First-principles data

Fm-3m CaO(100)/P-3m1 CaMg2N2(10-11) heterostructure, fit 2 | r²SCAN+rVV10 with HSE06 band edges | band offset VBM(CaO) − VBM(CaMg2N2) -1.94 eV | band offset CBM(CaO) − CBM(CaMg2N2) 0.0687 eV
R-3c Al2O3(01-12)/Pnma YAlO3(110) heterostructure | r²SCAN+rVV10 with HSE06 band edges | band offset VBM(Al2O3) − VBM(YAlO3) 0.599 eV | band offset CBM(Al2O3) − CBM(YAlO3) 1.44 eV
F-43m InP(100)/Pm-3m Mg3NF3(100) heterostructure | r²SCAN+rVV10 with HSE06 band edges | band offset VBM(InP) − VBM(Mg3NF3) 1.95 eV | band offset CBM(InP) − CBM(Mg3NF3) -2.15 eV
F-43m CdS(110)/Ama2 Sr2SnS4(010) heterostructure | r²SCAN+rVV10 with HSE06 band edges | band offset VBM(CdS) − VBM(Sr2SnS4) -0.178 eV | band offset CBM(CdS) − CBM(Sr2SnS4) -1.65 eV
Fm-3m BaF2(111)/P63/mmc BN(0001) heterostructure | r²SCAN+rVV10 with HSE06 band edges | band offset VBM(BaF2) − VBM(BN) -2.44 eV | band offset CBM(BaF2) − CBM(BN) 0.877 eV
Fm-3m SrS(100) on I-42d AgInS2(110) | r²SCAN+rVV10 with HSE06 band edges | band offset VBM(SrS) − VBM(AgInS2) -0.344 eV | band offset CBM(SrS) − CBM(AgInS2) 1.62 eV
F-43m InP(110) on Pnma SrZrO3(001) | r²SCAN+rVV10 with HSE06 band edges | band offset VBM(InP) − VBM(SrZrO3) 2.93 eV | band offset CBM(InP) − CBM(SrZrO3) -0.987 eV
P-42m AgIn5Se8(001)/Fd-3m Ge(100) heterostructure | r²SCAN+rVV10 with HSE06 band edges | band offset VBM(AgIn5Se8) − VBM(Ge) -1.29 eV | band offset CBM(AgIn5Se8) − CBM(Ge) -0.782 eV
P-1 HfZrO4(001) [baddeleyite (001)] on F-43m BN(100) | r²SCAN+rVV10 with HSE06 band edges | band offset VBM(HfZrO4) − VBM(BN) -1.55 eV | band offset CBM(HfZrO4) − CBM(BN) -1.97 eV
P42/mnm GeO2(110) on I-42d MgSiAs2(101) | r²SCAN+rVV10 with HSE06 band edges | band offset VBM(GeO2) − VBM(MgSiAs2) -3.04 eV | band offset CBM(GeO2) − CBM(MgSiAs2) -1.04 eV
C2/c LuNbO4(010)/P42/mmc PtS(112) heterostructure, fit 2 | r²SCAN+rVV10 with HSE06 band edges | band offset VBM(LuNbO4) − VBM(PtS) -3.17 eV | band offset CBM(LuNbO4) − CBM(PtS) 0.466 eV
Fm-3m CaF2(110)/F-43m AlP(110) heterostructure | r²SCAN+rVV10 with HSE06 band edges | band offset VBM(CaF2) − VBM(AlP) -5.64 eV | band offset CBM(CaF2) − CBM(AlP) 1.58 eV
Fm-3m LiCl(100)/P-3m1 MgBe2N2(0001) heterostructure | r²SCAN+rVV10 with HSE06 band edges | band offset VBM(LiCl) − VBM(MgBe2N2) -2.85 eV | band offset CBM(LiCl) − CBM(MgBe2N2) -0.383 eV
Fm-3m Li2Te(110) on F-43m LuNiSb(110) | r²SCAN+rVV10 with HSE06 band edges | band offset VBM(Li2Te) − VBM(LuNiSb) -2.29 eV | band offset CBM(Li2Te) − CBM(LuNiSb) 0.286 eV
Fm-3m CaS(100)/Cmcm InPO4(010) heterostructure | r²SCAN+rVV10 with HSE06 band edges | band offset VBM(CaS) − VBM(InPO4) 2.63 eV | band offset CBM(CaS) − CBM(InPO4) 1.50 eV
I-42d AgInS2(110)/Cmce Bi2TeO6(110) heterostructure | r²SCAN+rVV10 with HSE06 band edges | band offset VBM(AgInS2) − VBM(Bi2TeO6) 1.79 eV | band offset CBM(AgInS2) − CBM(Bi2TeO6) 0.273 eV
Fm-3m CaF2(111)/R-3c TeO3(0001) heterostructure, fit 2 | r²SCAN+rVV10 with HSE06 band edges | band offset VBM(CaF2) − VBM(TeO3) 1.13 eV | band offset CBM(CaF2) − CBM(TeO3) 7.47 eV
Fm-3m NaF(100)/Fm-3m BaS(100) heterostructure | r²SCAN+rVV10 with HSE06 band edges | band offset VBM(NaF) − VBM(BaS) -4.09 eV | band offset CBM(NaF) − CBM(BaS) 1.68 eV
P21/c La2SiO5(010) on P-4m2 CdZnTe2(100) [zincblende (110)] | r²SCAN+rVV10 with HSE06 band edges | band offset VBM(La2SiO5) − VBM(CdZnTe2) -3.06 eV | band offset CBM(La2SiO5) − CBM(CdZnTe2) 1.66 eV
Pnma LaScO3(111)/P4mm BaTiO3(210) heterostructure, fit 3 | r²SCAN+rVV10 with HSE06 band edges | band offset VBM(LaScO3) − VBM(BaTiO3) -0.0655 eV | band offset CBM(LaScO3) − CBM(BaTiO3) 2.49 eV
Fm-3m Xe(111)/P-3m1 SrMg2As2(0001) heterostructure | r²SCAN+rVV10 with HSE06 band edges | band offset VBM(Xe) − VBM(SrMg2As2) -4.63 eV | band offset CBM(Xe) − CBM(SrMg2As2) 0.482 eV
P-3m1 SnS2(0001)/P-3m1 HfS2(0001) heterostructure, fit 2 | r²SCAN+rVV10 with HSE06 band edges | band offset VBM(SnS2) − VBM(HfS2) -0.516 eV | band offset CBM(SnS2) − CBM(HfS2) -0.0792 eV
Fm-3m MgO(100)/R-3m CuGaO2(01-12) heterostructure | r²SCAN+rVV10 with HSE06 band edges | band offset VBM(MgO) − VBM(CuGaO2) -2.13 eV | band offset CBM(MgO) − CBM(CuGaO2) 2.12 eV
I-42d SiO2(110)/P21 HfZrO4(001) [ferroelectric hafnia (100)] heterostructure | r²SCAN+rVV10 with HSE06 band edges | band offset VBM(SiO2) − VBM(HfZrO4) -1.17 eV | band offset CBM(SiO2) − CBM(HfZrO4) 0.937 eV
R-3m CdCl2(0001) on C2/c BiO2(111) | r²SCAN+rVV10 with HSE06 band edges | band offset VBM(CdCl2) − VBM(BiO2) -0.815 eV | band offset CBM(CdCl2) − CBM(BiO2) 1.74 eV
Fm-3m BaF2(110)/C2/m AlNbO4(110) heterostructure, fit 2 | r²SCAN+rVV10 with HSE06 band edges | band offset VBM(BaF2) − VBM(AlNbO4) -1.51 eV | band offset CBM(BaF2) − CBM(AlNbO4) 2.21 eV
F-43m InP(111)B/P63/mmc MoS2(0001) heterostructure | r²SCAN+rVV10 with HSE06 band edges | band offset VBM(InP) − VBM(MoS2) 0.871 eV | band offset CBM(InP) − CBM(MoS2) 0.807 eV
R-3m NiBr2(0001)/R-3 SbI3(0001) heterostructure | r²SCAN+rVV10 with HSE06 band edges | band offset VBM(NiBr2) − VBM(SbI3) -0.998 eV | band offset CBM(NiBr2) − CBM(SbI3) 0.0944 eV
Pm-3m KMgF3(110)/Pm-3m SrTiO3(110) heterostructure, fit 2 | r²SCAN+rVV10 with HSE06 band edges | band offset VBM(KMgF3) − VBM(SrTiO3) -3.36 eV | band offset CBM(KMgF3) − CBM(SrTiO3) 3.10 eV
Fm-3m Na2S(110)/P-3m1 Cs2PtC2(10-10) heterostructure | r²SCAN+rVV10 with HSE06 band edges | band offset VBM(Na2S) − VBM(Cs2PtC2) -2.71 eV | band offset CBM(Na2S) − CBM(Cs2PtC2) -0.638 eV
P63/mmc MoSe2(0001)/P63/mmc WS2(0001) heterostructure | r²SCAN+rVV10 with HSE06 band edges | band offset VBM(MoSe2) − VBM(WS2) 0.261 eV | band offset CBM(MoSe2) − CBM(WS2) 0.159 eV
P63mc AlN(11-20)/Immm Na2PtO2(001) heterostructure, fit 3 | r²SCAN+rVV10 with HSE06 band edges | band offset VBM(AlN) − VBM(Na2PtO2) -0.651 eV | band offset CBM(AlN) − CBM(Na2PtO2) 1.80 eV